According to RPBE//rev-vdW-DF2, the reaction Ni(PF3)* → Ni* + PF3* on Ni-terminated δ-Ni2Si(100) (axes b < a < c) precovered with 8.6 SiCl per nm² (slab cell with a surface area of 1.05 nm²) (remark: the layer has a lower arrangement that the search missed; the layer rearranges into a higher form than its reference, and a lower one may exist; it binds differently on the clean surface; the clean surface's value is doubtful) has a coverage-induced shift of the transition-state energy from its clean-surface value, both relative to the gas phase of 1.28 eV.
According to r2SCAN+rVV10 on rev-vdW-DF2 geometries, an ordered monolayer of the phosphonic acid C10H6F17O3P (R-PO(OH)2 → RPO3H* + H*, R = 1H,1H,2H,2H-perfluorodecyl, H* on a surface anion) on bare rutile GeO2(110) (2.24 molecules per nm², 2 per cell) (remark: not checked against measurements; sensitive to the slab's thickness; protons moved, so the layer isn't quite the equation's product) has a ΔE_rxn per molecule (vs uncoated surface + gas, negative if favourable) of -4.27 eV.
According to ωB97M-V//r2SCAN+rVV10, the reaction Zr(OH)3* + F* → Zr vacancy + ZrF(OH)3(g) at a top Zr atom (originally bonded to 6 F; already out on the surface, 6.4 Å from its lattice site) on fluorinated monoclinic ZrO2(-111) surface at a F coverage of 18.0 nm⁻² (rebuilt surface geometry, in-plane cell area 1.33 nm²) (remark: not checked against measurements; a state may be metastable; includes a rearrangement of the surface; the surface has many rebuilt forms, and lower ones may exist; the surface is metastable, as it has a lower form) has an energy cost of releasing the etch product from the surface into the gas phase of 3.61 eV.
According to DFT-PBEsol, Ti-for-Co substitution at the fluorite CoSi2 Σ3 (112)[1-10] STGB (solute concentration at the boundary of 1 atom/1.04 nm²) (remark: not checked against measurements) has a segregation energy from its most stable form, off the lattice sites beside an empty Co site, in bulk CoSi2 (negative if bound) (most stable site) of -0.52 eV.